Computed values

monoclinic ordered Sc0.4Ga0.4Al0.2N (C2/m) by r2SCAN meta-GGA => electron effective mass m* 0.51 m0